Relaxed structures from a DFT study of HCl adsorbed on Mo(321) precovered with 7.2 Cl per nm²

They can include metastable forms and reference structures, such as a clean host or a free molecule. Learned potentials proposed many of the starting structures, and made any amorphous part.

A slab (Cl9HMo66), relaxed in rev-vdW-DF2 with the first 30 atoms held:
76
Lattice="9.9571 0 0 -1.9914 11.1768 0 0 0 25" pbc="T T F"
Mo 0 0 6
Mo 7.966 1.863 6
Mo 5.974 3.726 6
Mo 3.983 5.588 6
Mo 1.991 7.451 6
Mo 0 9.314 6
Mo 2.987 0.532 6.841
Mo 0.996 2.395 6.841
Mo 8.961 4.258 6.841
Mo 6.97 6.121 6.841
Mo 4.978 7.983 6.841
Mo 2.987 9.846 6.841
Mo 5.974 1.065 7.683
Mo 3.983 2.927 7.683
Mo 1.991 4.79 7.683
Mo 0 6.653 7.683
Mo 7.966 8.516 7.683
Mo 5.974 10.379 7.683
Mo 8.961 1.597 8.525
Mo 6.97 3.46 8.525
Mo 4.978 5.322 8.525
Mo 2.987 7.185 8.525
Mo 0.996 9.048 8.525
Mo -0.996 10.911 8.525
Mo 3.983 0.266 9.366
Mo 1.991 2.129 9.366
Mo 0 3.992 9.366
Mo 7.966 5.854 9.366
Mo 5.974 7.717 9.366
Mo 3.983 9.58 9.366
Mo 6.993 0.8 10.207
Mo 4.996 2.67 10.213
Mo 3.007 4.533 10.202
Mo 1.005 6.396 10.225
Mo -0.976 8.263 10.216
Mo 6.988 10.132 10.229
Mo 0.032 1.307 11.084
Mo 8.012 3.167 11.06
Mo 6.016 5.042 11.063
Mo 4.03 6.894 11.056
Mo 2.03 8.76 11.076
Mo 0.034 10.613 11.082
Mo 3.007 1.869 11.801
Mo 1.01 3.717 11.91
Mo -0.977 5.607 11.862
Mo 6.984 7.457 11.877
Mo 5.008 9.335 11.877
Mo 2.995 11.172 11.899
Mo 5.969 2.325 12.702
Mo 1.999 6.032 12.715
Mo 7.938 0.48 12.825
Mo 3.987 4.192 12.78
Mo 0.03 7.877 12.811
Mo 8.008 9.75 12.792
Mo 1.016 1.065 13.503
Mo 8.935 3.096 13.505
Mo 6.983 4.747 13.47
Mo 4.976 6.78 13.502
Mo 2.987 8.478 13.465
Mo 1.012 10.535 13.5
Mo 3.964 1.607 14.315
Mo 2.049 3.339 14.255
Mo 7.996 7.135 14.296
Mo 5.819 8.996 14.303
Mo -0.054 5.287 14.429
Mo 3.965 10.889 14.383
Cl 8.998 1.276 15.123
Cl 5.074 4.944 15.132
Cl 1.132 8.669 15.116
Cl 7.945 9.338 15.473
H 2.04 0.597 16.171
Cl 5.319 1.33 16.246
Cl 1.49 4.501 16.254
Cl 8.686 6.141 16.411
Cl 4.721 9.597 16.386
Cl 1.84 0.538 17.474

A slab (Cl9HMo66), relaxed in rev-vdW-DF2 with the first 30 atoms held:
76
Lattice="9.9571 0 0 -1.9914 11.1768 0 0 0 25" pbc="T T F"
Mo 0 0 6
Mo 7.966 1.863 6
Mo 5.974 3.726 6
Mo 3.983 5.588 6
Mo 1.991 7.451 6
Mo 0 9.314 6
Mo 2.987 0.532 6.841
Mo 0.996 2.395 6.841
Mo 8.961 4.258 6.841
Mo 6.97 6.121 6.841
Mo 4.978 7.983 6.841
Mo 2.987 9.846 6.841
Mo 5.974 1.065 7.683
Mo 3.983 2.927 7.683
Mo 1.991 4.79 7.683
Mo 0 6.653 7.683
Mo 7.966 8.516 7.683
Mo 5.974 10.379 7.683
Mo 8.961 1.597 8.525
Mo 6.97 3.46 8.525
Mo 4.978 5.322 8.525
Mo 2.987 7.185 8.525
Mo 0.996 9.048 8.525
Mo -0.996 10.911 8.525
Mo 3.983 0.266 9.366
Mo 1.991 2.129 9.366
Mo 0 3.992 9.366
Mo 7.966 5.854 9.366
Mo 5.974 7.717 9.366
Mo 3.983 9.58 9.366
Mo 6.995 0.802 10.21
Mo 4.997 2.67 10.212
Mo 3.008 4.533 10.201
Mo 1.005 6.396 10.225
Mo -0.976 8.262 10.217
Mo 6.988 10.132 10.228
Mo 0.035 1.306 11.088
Mo 8.012 3.167 11.062
Mo 6.018 5.041 11.064
Mo 4.03 6.894 11.056
Mo 2.031 8.759 11.074
Mo 0.034 10.614 11.078
Mo 3.006 1.869 11.797
Mo 1.01 3.716 11.909
Mo -0.976 5.607 11.864
Mo 6.984 7.456 11.877
Mo 5.009 9.336 11.879
Mo 2.996 11.172 11.897
Mo 5.965 2.322 12.709
Mo 1.999 6.031 12.716
Mo 7.935 0.478 12.828
Mo 3.989 4.194 12.777
Mo 0.032 7.875 12.81
Mo 8.009 9.75 12.791
Mo 1.018 1.064 13.497
Mo 8.934 3.095 13.506
Mo 6.983 4.745 13.472
Mo 4.977 6.78 13.504
Mo 2.989 8.478 13.463
Mo 1.013 10.535 13.493
Mo 3.963 1.605 14.305
Mo 2.053 3.338 14.253
Mo 7.998 7.134 14.296
Mo 5.82 8.996 14.304
Mo -0.055 5.287 14.429
Mo 3.964 10.886 14.386
Cl 9.009 1.282 15.136
Cl 5.074 4.946 15.136
Cl 1.137 8.674 15.118
Cl 7.954 9.348 15.463
Cl 5.263 1.316 16.294
Cl 1.494 4.498 16.255
Cl 8.687 6.142 16.414
Cl 4.727 9.602 16.392
H 3.195 0.644 17.412
Cl 1.913 0.48 17.556

A slab (Cl9HMo66), relaxed in rev-vdW-DF2 with the first 30 atoms held:
76
Lattice="9.9571 0 0 -1.9914 11.1768 0 0 0 25" pbc="T T F"
Mo 0 0 6
Mo 7.966 1.863 6
Mo 5.974 3.726 6
Mo 3.983 5.588 6
Mo 1.991 7.451 6
Mo 0 9.314 6
Mo 2.987 0.532 6.841
Mo 0.996 2.395 6.841
Mo 8.961 4.258 6.841
Mo 6.97 6.121 6.841
Mo 4.978 7.983 6.841
Mo 2.987 9.846 6.841
Mo 5.974 1.065 7.683
Mo 3.983 2.927 7.683
Mo 1.991 4.79 7.683
Mo 0 6.653 7.683
Mo 7.966 8.516 7.683
Mo 5.974 10.379 7.683
Mo 8.961 1.597 8.525
Mo 6.97 3.46 8.525
Mo 4.978 5.322 8.525
Mo 2.987 7.185 8.525
Mo 0.996 9.048 8.525
Mo -0.996 10.911 8.525
Mo 3.983 0.266 9.366
Mo 1.991 2.129 9.366
Mo 0 3.992 9.366
Mo 7.966 5.854 9.366
Mo 5.974 7.717 9.366
Mo 3.983 9.58 9.366
Mo 6.984 0.804 10.233
Mo 5 2.663 10.205
Mo 3.001 4.538 10.207
Mo 1.012 6.406 10.209
Mo -0.976 8.259 10.236
Mo 6.995 10.111 10.203
Mo 0.036 1.301 11.058
Mo 8.004 3.171 11.073
Mo 6.028 5.022 11.058
Mo 4.029 6.902 11.065
Mo 2.034 8.759 11.075
Mo 0.035 10.617 11.084
Mo 1.005 3.741 11.809
Mo 4.992 0.022 11.872
Mo 2.995 1.856 11.887
Mo -0.968 5.572 11.917
Mo 7.003 7.46 11.871
Mo 4.993 9.311 11.902
Mo 7.977 0.452 12.707
Mo 3.981 4.168 12.698
Mo 5.945 2.317 12.826
Mo 2.038 6.051 12.76
Mo 0.051 7.893 12.785
Mo 7.951 9.782 12.823
Mo 0.978 1.222 13.484
Mo 8.963 2.869 13.488
Mo 6.957 4.911 13.51
Mo 4.986 6.6 13.461
Mo 3.012 8.663 13.506
Mo 1.017 10.383 13.471
Mo 1.964 3.475 14.279
Mo 0.076 5.208 14.287
Mo 7.814 7.138 14.302
Mo 3.96 1.572 14.37
Mo 5.984 9.01 14.366
Mo 3.904 10.871 14.37
Cl 7.017 3.059 15.13
Cl 3.138 6.79 15.117
Cl -0.93 10.584 15.112
Cl 0.016 7.434 15.469
Cl 5.696 10.768 16.06
Cl 3.151 3.165 16.334
Cl 4.557 0.235 16.366
Cl 6.708 7.703 16.399
Cl -0.236 4.37 16.997
H 0.936 3.796 17.125

A slab (Cl9HMo66), relaxed in rev-vdW-DF2 with the first 30 atoms held:
76
Lattice="9.9571 0 0 -1.9914 11.1768 0 0 0 25" pbc="T T F"
Mo 0 0 6
Mo 7.966 1.863 6
Mo 5.974 3.726 6
Mo 3.983 5.588 6
Mo 1.991 7.451 6
Mo 0 9.314 6
Mo 2.987 0.532 6.841
Mo 0.996 2.395 6.841
Mo 8.961 4.258 6.841
Mo 6.97 6.121 6.841
Mo 4.978 7.983 6.841
Mo 2.987 9.846 6.841
Mo 5.974 1.065 7.683
Mo 3.983 2.927 7.683
Mo 1.991 4.79 7.683
Mo 0 6.653 7.683
Mo 7.966 8.516 7.683
Mo 5.974 10.379 7.683
Mo 8.961 1.597 8.525
Mo 6.97 3.46 8.525
Mo 4.978 5.322 8.525
Mo 2.987 7.185 8.525
Mo 0.996 9.048 8.525
Mo -0.996 10.911 8.525
Mo 3.983 0.266 9.366
Mo 1.991 2.129 9.366
Mo 0 3.992 9.366
Mo 7.966 5.854 9.366
Mo 5.974 7.717 9.366
Mo 3.983 9.58 9.366
Mo 6.994 0.802 10.211
Mo 4.997 2.67 10.213
Mo 3.009 4.534 10.202
Mo 1.006 6.396 10.223
Mo -0.976 8.262 10.216
Mo 6.987 10.133 10.228
Mo 0.031 1.308 11.085
Mo 8.011 3.167 11.065
Mo 6.018 5.04 11.066
Mo 4.032 6.894 11.058
Mo 2.033 8.759 11.073
Mo 0.033 10.615 11.075
Mo 3.006 1.871 11.793
Mo 1.009 3.718 11.908
Mo -0.975 5.607 11.864
Mo 6.984 7.455 11.877
Mo 5.01 9.337 11.88
Mo 2.995 11.173 11.897
Mo 5.965 2.32 12.716
Mo 1.997 6.032 12.718
Mo 7.932 0.478 12.833
Mo 3.991 4.188 12.779
Mo 0.035 7.878 12.805
Mo 8.009 9.75 12.785
Mo 1.015 1.066 13.493
Mo 8.935 3.099 13.509
Mo 6.985 4.747 13.476
Mo 4.979 6.779 13.506
Mo 2.992 8.482 13.465
Mo 1.009 10.531 13.483
Mo 3.951 1.599 14.31
Mo 2.049 3.336 14.251
Mo 8.006 7.139 14.293
Mo 5.829 8.995 14.304
Mo -0.042 5.294 14.43
Mo 3.954 10.874 14.399
Cl 9.016 1.275 15.124
Cl 5.078 4.94 15.139
Cl 1.143 8.681 15.121
Cl 7.97 9.361 15.452
Cl 5.098 1.174 16.322
Cl 1.48 4.471 16.264
Cl 8.746 6.215 16.439
Cl 4.768 9.608 16.396
H 7.999 4.266 17.445
Cl 7.629 3.138 17.983

A slab (Cl9HMo66), relaxed in rev-vdW-DF2 with the first 30 atoms held:
76
Lattice="9.9571 0 0 -1.9914 11.1768 0 0 0 25" pbc="T T F"
Mo 0 0 6
Mo 7.966 1.863 6
Mo 5.974 3.726 6
Mo 3.983 5.588 6
Mo 1.991 7.451 6
Mo 0 9.314 6
Mo 2.987 0.532 6.841
Mo 0.996 2.395 6.841
Mo 8.961 4.258 6.841
Mo 6.97 6.121 6.841
Mo 4.978 7.983 6.841
Mo 2.987 9.846 6.841
Mo 5.974 1.065 7.683
Mo 3.983 2.927 7.683
Mo 1.991 4.79 7.683
Mo 0 6.653 7.683
Mo 7.966 8.516 7.683
Mo 5.974 10.379 7.683
Mo 8.961 1.597 8.525
Mo 6.97 3.46 8.525
Mo 4.978 5.322 8.525
Mo 2.987 7.185 8.525
Mo 0.996 9.048 8.525
Mo -0.996 10.911 8.525
Mo 3.983 0.266 9.366
Mo 1.991 2.129 9.366
Mo 0 3.992 9.366
Mo 7.966 5.854 9.366
Mo 5.974 7.717 9.366
Mo 3.983 9.58 9.366
Mo 6.994 0.798 10.208
Mo 4.993 2.675 10.232
Mo 3.009 4.525 10.208
Mo 1.013 6.399 10.214
Mo -0.972 8.259 10.204
Mo 6.981 10.121 10.232
Mo 0.036 1.308 11.079
Mo 8.004 3.162 11.066
Mo 6.009 5.039 11.076
Mo 4.03 6.893 11.06
Mo 2.032 8.771 11.072
Mo 0.048 10.622 11.063
Mo -0.978 5.592 11.802
Mo 4.993 0.001 11.897
Mo 3.001 1.883 11.87
Mo 1.005 3.719 11.9
Mo 6.988 7.44 11.903
Mo 4.997 9.332 11.872
Mo 5.989 2.313 12.708
Mo 1.981 6.048 12.702
Mo 7.973 9.765 12.717
Mo 7.952 0.445 12.832
Mo 3.954 4.192 12.822
Mo 0.008 7.92 12.78
Mo 1.001 1.032 13.471
Mo 8.953 3.08 13.496
Mo 6.98 4.759 13.489
Mo 4.961 6.808 13.504
Mo 3 8.479 13.468
Mo 0.997 10.528 13.511
Mo 8.025 7.066 14.246
Mo -0.045 5.327 14.319
Mo 4.001 10.887 14.347
Mo 3.892 1.559 14.36
Mo 1.976 3.441 14.36
Mo 5.926 8.988 14.404
Cl 9.049 1.233 15.121
Cl 5.03 4.959 15.117
Cl 1.091 8.684 15.13
Cl 5.716 1.51 16.008
Cl 1.384 5.092 16.211
Cl 7.543 8.274 16.254
Cl 2.564 2.092 16.355
Cl 4.633 9.633 16.38
Cl 7.803 4.678 17.476
H 7.56 5.953 17.46

A slab (Cl9HMo66), relaxed in rev-vdW-DF2 with the first 30 atoms held:
76
Lattice="9.9571 0 0 -1.9914 11.1768 0 0 0 25" pbc="T T F"
Mo 0 0 6
Mo 7.966 1.863 6
Mo 5.974 3.726 6
Mo 3.983 5.588 6
Mo 1.991 7.451 6
Mo 0 9.314 6
Mo 2.987 0.532 6.841
Mo 0.996 2.395 6.841
Mo 8.961 4.258 6.841
Mo 6.97 6.121 6.841
Mo 4.978 7.983 6.841
Mo 2.987 9.846 6.841
Mo 5.974 1.065 7.683
Mo 3.983 2.927 7.683
Mo 1.991 4.79 7.683
Mo 0 6.653 7.683
Mo 7.966 8.516 7.683
Mo 5.974 10.379 7.683
Mo 8.961 1.597 8.525
Mo 6.97 3.46 8.525
Mo 4.978 5.322 8.525
Mo 2.987 7.185 8.525
Mo 0.996 9.048 8.525
Mo -0.996 10.911 8.525
Mo 3.983 0.266 9.366
Mo 1.991 2.129 9.366
Mo 0 3.992 9.366
Mo 7.966 5.854 9.366
Mo 5.974 7.717 9.366
Mo 3.983 9.58 9.366
Mo 6.994 0.795 10.208
Mo 4.991 2.671 10.232
Mo 3.008 4.521 10.207
Mo 1.01 6.398 10.227
Mo -0.969 8.252 10.203
Mo 6.986 10.129 10.221
Mo 0.038 1.317 11.078
Mo 8.01 3.165 11.062
Mo 6.009 5.036 11.068
Mo 4.027 6.887 11.054
Mo 2.035 8.767 11.074
Mo 0.05 10.619 11.062
Mo 2.998 1.871 11.866
Mo 1.004 3.726 11.902
Mo -0.984 5.612 11.865
Mo 6.986 7.442 11.872
Mo 5.008 9.323 11.87
Mo 3.006 11.171 11.902
Mo 5.983 2.317 12.706
Mo 1.999 6.045 12.704
Mo 7.978 9.77 12.687
Mo 7.946 0.473 12.83
Mo 3.96 4.176 12.824
Mo -0.004 7.919 12.806
Mo 0.997 1.023 13.474
Mo 8.952 3.086 13.504
Mo 6.966 4.753 13.461
Mo 4.974 6.782 13.492
Mo 2.997 8.47 13.458
Mo 0.996 10.513 13.505
Mo 1.98 3.448 14.338
Mo 7.937 7.189 14.314
Mo 5.935 8.967 14.326
Mo 3.992 10.886 14.342
Mo 3.917 1.538 14.368
Mo -0.08 5.298 14.37
Cl 9.028 1.249 15.122
Cl 5.053 4.946 15.118
Cl 1.14 8.67 15.142
Cl 5.674 1.4 16.091
Cl 1.675 5.163 16.08
Cl 7.987 9.229 16.119
Cl 2.518 2.055 16.334
Cl 8.469 5.923 16.36
Cl 4.672 9.484 16.354
H 7.53 8.715 17.247
